{"formula": "bare monoclinic ZrO2(-111)", "case": "surface Zr atom (bonded to 6 O, and to N of the adsorbate; 0.8 Å below the adsorbate-free surface's top heavy atom; one of 2 alike) beside intact adsorbed Zr(NMe2)4, coverage 0.75 per nm²", "xc": "PBEsol ΔSCF on r²SCAN+rVV10 geometries", "remark": "its lab check passed, but had no case like this; its calibration, in a metal, may not carry over; at best metastable, as a reacted form is lower; less sure for a transition metal in a compound", "Zr 3d5/2 binding energy (referenced to the vacuum level of the adsorbate-free surface, calibrated to one measured line) [eV]": 186.15}